| crystal | case | method | remark | log K for binding at 25 °C |
|---|---|---|---|---|
| reaction [In(C2H8N2)2(H2O)2]³⁺ + C2H8N2 ⇌ [In(C2H8N2)3]³⁺ + 2 H2O in aqueous solution | ligand, in any protonation state: ethylenediamine | LC-ωPBE-D3(BJ)/SMD//B3LYP-D4 with no outer waters | the same calculation in ωB97M-V/SMD missed its lab check; the method's mean absolute error on like measurements is 10.4 log units | 15.2 |